Calculations on the metal atom (of those within 4 Å) whose 1s level changes most at interstitial H (charge +1) in amorphous InGaZnO4 (cooled at 270 K/ps) with LAK ΔSCF on r²SCAN geometries (remark: not checked against measurements; a learned potential made the glass; most sites include a lasting rearrangement of the glass) yield a 1σ scatter in ΔEB(In 3d) over 9 sites where the atom is In of 0.23 eV.
With r²SCAN ΔSCF, we obtain for a metal with a share of the trapped electrons at interstitial H (charge -1; with two electrons trapped on metals) in amorphous In-Ga-Zn oxide (In:Ga:Zn = 1:1:4) (remark: not checked against measurements; a learned potential made the glass; some sites may ionize in a larger cell; some sites aren't minima in HSE06; some sites include a lasting rearrangement of the glass; most sites are probably less stable than at charge +1) a 1σ scatter in ΔEB(In 3d) over 26 sites where the atom is In of 0.24 eV.